r²SCAN on HSE06 geometries gives Tc on Al's site in wurtzite AlN in P63mc (charge +1, spin 1/2, about Cs symmetry, nucleus: Al with 4 N at 1.86 to 1.95 Å, 2.93 Å from the atom with the most spin) an e²qQ/h of ²⁷Al of 7.96 MHz and a net unpaired spin inside the atomic Voronoi polyhedron of 0.011 electrons. r²SCAN on HSE06 geometries gives a germanium–carbon defect pair (Ge_Al–C_O) in sapphire (Al₂O₃) (charge 0, spin 1/2, about C1 symmetry, nucleus: Al with 5 O at 1.85 to 2.03 Å and 1 C at 2.00 Å, 2.0 Å from the atom with the most spin) an e²qQ/h of ²⁷Al of -10.5 MHz and a net unpaired spin inside the atomic Voronoi polyhedron of 0.019 electrons.